Calculated properties

* GaN(10-10) (clean surface), surface N atom (bonded to 3 Ga, and to Si of the adsorbate; 0.2 Å above the adsorbate-free surface's top heavy atom) beside reacted SiHCl3 (split into Cl2HSi (on Ga and N) and Cl (on Ga)), coverage 1.01 per nm²: r2SCAN on r2SCAN+rVV10 geometries (remark: other products may be lower) Bader charge on N in the ground state -1.88 e, Bader charge on N in the core-hole state, including the charge of the hole -1.51 e